Computed values

LaBi3O8 (Cm, #8), biaxially strained by +3% in the (100) plane / HSE06@PBE / calculated band gap: 1.78 eV